Computed values

compound, space group, system, method, remark, total-energy difference E − E(ordered R-3m) [meV atom⁻¹]
Ba4AgAu2Bi, "R3m, No. 160", "25% unlike-species pairs, R3m ordering", r²SCAN+SOC, doubtful: it includes the strain energy of another functional's geometry, -0.524
Y2BiTe, P4/mmm, -, WC, doubtful: it includes the strain energy of another functional's geometry, -5.116
Au2SnSb, "Imma, No. 74", -, LDA, doubtful: it includes the strain energy of another functional's geometry, 1.585
Cs4AsI, "R-3m, No. 166", "50% unlike-species pairs, P2/m ordering", PET-MAD-S 1.6 (machine-learned potential), -, -0.069